Computed values

formula  space group  method  upper limit of the Fermi level under n-type doping, measured down from the CBM [eV]  Fermi-level limit for hole doping, measured upward from the top of the valence band [eV]  larger of the doping-limit offsets EC − E_lim(n) and E_lim(p) − EV [eV]
aluminum telluride  #9  the study of doping limits (r2SCAN, against HSE06's band edges)  0.28  -0.12  0.28